Calculated properties

| formula | space group | system | method | remark | result |
|---|---|---|---|---|---|
| Cl–Ge(100)(2×1) with one Ge–Cl bond per dimer atom | - | C atom (in C8H24HfN4; bonded to 3 H and N; C-N 1.45 Å; one of 6 alike) of reacted Hf(NMe2)4 (turned into C8H24ClHfN4 (with Cl from the slab, on Ge)), coverage 0.78 per nm² | r2SCAN ΔSCF on r2SCAN+rVV10 geometries | its lab check passed, but had no case like this; other products may be lower | BE(C 1s) relative to E$_{vac}$ of the surface prior to adsorption (single-line experimental calibration) 290.75 eV |
| α-PdCl$_2$ (110) | - | top Pd atom (originally bonded to 4 Cl) carrying 1 DME (DME = 1,2-dimethoxyethane), 1.55 nm² cell | r2SCAN+rVV10 | a state may be metastable | Bader charge of the Pd atom 0.81 e; total ligand charge from Bader analysis 0.26 e; displacement of the Pd atom away from the surface 1.40 Å; shortest bond distance from the Pd atom to the surface 2.27 Å; number of surface bonds retained by the Pd atom 2 |
| In_i in amorphous Zn$_2$SiO$_4$ | - | charge +1, mean over cells' lowest sites | DFT-r2SCAN | a learned potential made the glass | Bader effective charge of In, positive for electron loss 1.15 e; net spin moment 0.0 μ_B |
| isolated Si adatom on single-layer WSe$_2$ | - | - | DFT-PBEsol | not checked against measurements | adsorption energy relative to the free atom (negative = bound) -1.293 eV |
| Cu_Ga-H complex near the a-SiO$_2$/a-InGaZnO$_4$ interface | - | 2.8 Å into the amorphous InGaZnO4 from interface 1 | DFT-r2SCAN | one site in one model; one charge is only metastable; the glass itself may hold the carrier; not checked against measurements | E(0/-1) − E$_V$, with E$_V$ of amorphous InGaZnO$_4$ 1.96 eV |
| atomic H adsorbed on Rh(211) precovered with 2.2 (MeCp) per nm² | - | 1.78 nm² cell | rev-vdW-DF2 | - | q$_{ads}$ (Bader) -0.16 e; work function shift upon adsorption 0.01 eV; highest unscaled harmonic adsorbate frequency ω$_{max}$ 1313 1/cm |
| Se-doped InAlP$_2$ (P4̅m2), 3.12% Se_P, 6.8×10²⁰ cm⁻³ | - | ordered alloy, periodic array of neutral dopants, at the undoped r2SCAN lattice, no spin-orbit coupling | HSE06 on r2SCAN geometries | this method missed its lab check | optical effective mass of the undoped host in the rigid-band approximation at the same electron concentration 0.430 m_e; rigid-band unscreened plasma energy of the pristine host at equal electron density 1.48 eV |
| aqueous Si-O scission with OH⁻ as the etching species (Si(OH)F$_2$-OSiH$_3$ cluster for SiO$_2$) | - | 4 further explicit waters, etchant at 1 mol/L, associative path | ωB97M-V/SMD//B3LYP-D4 | this method missed its lab check | electronic energy of the entrance-channel complex relative to the separated-reactant asymptote -105.1 kJ mol⁻¹; relative electronic energy of TS1 (Si–O formation and H transfer, separated reactants set to zero) -51.8 kJ mol⁻¹; electronic energy of the first intermediate (adduct) relative to the separated reactants -58.8 kJ mol⁻¹; electronic energy of TS2 (2 H transfers) relative to the separated reactants -53.7 kJ mol⁻¹; electronic energy of the second intermediate (adduct) relative to the isolated reactants -139.7 kJ mol⁻¹; E$_{elec}$(TS3, Si–O cleavage) − ΣE_elec(isolated reactants) -70.8 kJ mol⁻¹ |
| adsorbate-free Mo(110) | - | band of the antisymmetric Mo-N stretch of N bonded to two C and two Mo (mixed with the skeletal bend at N bonded to two C and two Mo; one mode per cell) at the reacting site before the step NMe2* + H* → HNMe2 (earlier: HNMe2 dissociates at a bond to H), 1.1 nm² cell | rev-vdW-DF2 | not checked against measurements | infrared intensity per cell for polarization perpendicular to the surface 0.0 km/mol |
| amorphous In-Ga oxide (In:Ga = 1:5) | - | mean spectrum of 8 random O atoms, defect-free, quenched sample 8, 1 eV broadening, energy scale calibrated to ZnO's measured peak | r2SCAN with half a core hole | not checked against measurements; a learned potential made the glass | peak absorption cross section at the oxygen K edge (1st peak out of 2) 1.02 Mb; σ$_{peak}$ (O K-edge, 2nd of 2 peaks) 0.98 Mb |
| 4H-SiC | P6$_3$mc, no. 186 | Mg–Ga defect pair (Mg$_{Si}$–Ga$_{Si}$), 4H polytype, charge 0, Cs symmetry, local vibrational mode: the highest of 3, mostly of atoms other than the defect's Mg, in a phonon gap | DFT-r2SCAN | - | fractional contribution to the mode kinetic energy from a C neighbour 2.10 Å away from the Mg of the defect 0.59; mode KE fraction on one nearby Si 0.07; fractional contribution of the defect's magnesium atom to the kinetic energy of the mode 0.05; fractional contribution to the mode kinetic energy from a C neighbour 2.12 Å away from the Mg of the defect 0.02 |
| aqueous W-O scission with HF$_2$⁻ as the etching species (WO$_2$(OH)-OWO$_2$OH cluster for WO$_3$) | - | 4 further explicit waters, etchant at 1 mol/L, a path on which the metal first binds the new group | PBE0-D3(BJ)/SMD//B3LYP-D4 | this method missed its lab check; includes the metal's uptake of water; the metal may hold too few waters; forms with a further bridge, which can be much lower, were left out | free-energy change from the separated reactants to the third intermediate at 25 °C (scissile bond intact, incoming non-water group coordinated to the metal) -66.1 kJ mol⁻¹; TS4 Gibbs energy ΔG referenced to the separate reactants at 25 °C (W–O bond rupture) -43.9 kJ mol⁻¹; relative Gibbs energy of the post-reaction complex (25 °C, separated reactants as zero) -53.8 kJ mol⁻¹ |
| ScAl | Pm-3m, no. 221 | freestanding 1.26-nm-diameter nanowire oriented along the [111] direction, 38 atoms per repeat, as Al19Sc19 | DFT-r2SCAN | partly reconstructed from the ideal cut; magnetic here, unlike the bulk, perhaps spuriously; functionals differ widely on its moments | g(E$_F$), electronic density of states per atom at the Fermi level 0.615 states/(eV atom) |
| AlAs | - | interstitial H atom (H$_{i}$), net spin 0 μB at charge +1 and 1 μB at charge 0 | DFT-r2SCAN | a lower electronic state was found; one charge is never the lowest (negative U); one vibration describes it poorly; such values missed their lab check | Huang–Rhys factor on the q = +1 potential energy surface, starting from the q = 0 structure 53; effective phonon frequency ħΩ for charge state +1 in the +1/0 configuration coordinate diagram 29 meV; effective phonon frequency ħΩ for charge state 0 in the +1/0 configuration coordinate diagram 32 meV |
| Si2Cl6 adsorbed on Si-terminated tetragonal MoSi2(112) precovered with 3.0 (Cp) per nm² | - | 1.65 nm² cell | rev-vdW-DF2 | this method missed its lab check on clean surfaces; the search may have missed a lower arrangement of the layer; the clean surface's cell may differ in width | ΔΔE_ads vs. clean surface (positive = weaker binding) -0.03 eV |
| wurtzite AlN with Mg on 8.33% of the cation sites and Si on 8.33% of the cation sites | - | (0001) film at +1% biaxial strain, one quasi-random Al40Mg4Si4N48 cell, uniform polarization reversal through the layered hexagonal structure | r2SCAN+rVV10 | - | average volume per cation in the transition-state structure 18.56 Å³; c/a (TS) 1.384; calculated E$_g$ (at the transition state) 3.82 eV |
| Nb$_4$N$_3$ | I4/mmm, no. 139 | vacancy-mediated Au diffusion, on Nb's site, paired with a vacancy of Nb, rich limits set by the pure elements or spontaneous vacancies, ignoring other compounds | DFT-r2SCAN | this method missed its lab check; diffusion in real samples may be far faster | activation energy of diffusion with equilibrium vacancies, Nb-rich 4.86 eV; activation energy of diffusion with equilibrium vacancies, N-rich 3.23 eV |
| β-Si$_3$N$_4$(0001) functionalized with NH$_2$ at 6.0/nm² and NH at 6.0/nm² | - | band of the skeletal bend at CH bonded to two C and Ru (mixed with the antisymmetric Ru-C stretch of CH bonded to two C and Ru; the lower in wavenumber of 2 such; 2 modes per cell) at the reacting site after the step N-H* + RuCp2 → N-Ru(C5H5)* + CpH, 1.5 nm² cell | rev-vdW-DF2 | such values missed their lab check in r2SCAN+rVV10; the product may have lower forms | intensity-weighted mean harmonic frequency 562 1/cm |
| single oxygen vacancy near the interface between (100)-oriented orthorhombic HfO$_2$ and the amorphous SiO$_2$ beneath it | - | 3.0 Å into the orthorhombic HfO2 from interface 2, at a site bonded to 4 Hf | TASK | one site in one model; the same calculation in HSE06 missed its lab check | effective electron correlation energy, U_eff, of the defect in charge state 0 1.38 eV; effective electron correlation energy, U_eff, of the defect in charge state -1 -0.31 eV |
| TiO$_2$-terminated tetragonal SrTiO$_3$(001), initially bare, with 2.5 O per nm² each replaced by 2 F | - | 1.21 nm² cell | rev-vdW-DF2//r2SCAN+rVV10 | - | ΔE$_{vac}$ vs. the unmodified surface (referenced to the potential deep in the slab) 1.04 eV |
| pre-reaction complex of the gas-phase protolysis Ta(CH$_3$O)$_5$ + HCl → Ta(CH$_3$O)$_4$Cl + CH$_3$OH | - | singlet | ωB97X-D3(BJ) | - | ΔS with respect to the free reactants at 298 K and 1 bar -133.6 J/(mol K); q$_{Hirshfeld}$ (first reactant fragment) 0.09 e |
| conversion of 5 gaseous Ti(N(CH$_3$)$_2$)4 and 12 gaseous SiHCl$_3$ into solid Ti$_5$Si$_3$, 9 gaseous SiCl$_4$, 20 gaseous CH$_3$NCH$_2$ and 16 gaseous H$_2$ | - | - | ωB97M-V with measured sublimation enthalpies and rev-vdW-DF2's formation energy of the solid | this method missed its lab check | ΔH(298 K) of reaction 20.46 eV |
| InAl3P4 | P-43m | Pt on In's site, an ordered alloy | DFT-r2SCAN | - | Bader charge on Pt for defect charge state q = +2 -0.23 e; Bader charge on Pt for defect charge state q = -2 -0.40 e |
| amorphous In-Ga-O with In:Ga = 2:1 | - | In atom (with a share of the trapped electrons; neighbours O at 2.10, 2.17, 2.27 and 2.37 Å; nearest metal In at 2.97 Å; 1.59 Å from the defect) at an O vacancy with one H 4.1 Å away (charge -1; as H on metal; the missing O was bonded to 1 In and 2 Ga; the metals nearest to the vacant site are In at 1.6 Å, In at 1.6 Å, In at 2.9 Å, In at 3.2 Å and Ga at 3.5 Å) | DFT-r2SCAN | such values missed their lab check, which had only other elements; a learned potential made the glass; metals trap two of the electrons, and in HSE06 such forms are almost never as stable as charge +1 | C_Q(¹¹⁵In) 172 MHz; asymmetry parameter of the nuclear quadrupole interaction 0.28 |